DFT results

TaNbCo4Al6 in I4/mmm, -0.5% biaxial strain in the (100) plane by r2SCAN (remark: without LO-TO splitting) -> highest Γ-point phonon frequency 413 cm-1
Sn$_2$Pb$_3$Si$_3$ in Cmm2 by HSE06 (remark: without LO-TO splitting) -> highest Γ-point phonon frequency 379 cm-1
Mn$_2$Cd$_2$SSe$_3$ in R3m by optB88-vdW (remark: not the ground state) -> calculated bandgap 0.0 eV
Mg$_6$Se$_5$S in P$\bar{6}$2m by PET-OMAD-S (machine-learned potential) -> aggregate shear-wave velocity V$_S$ 2.940 km/s, elastic-constant Debye temperature T$_D$ 359.9 K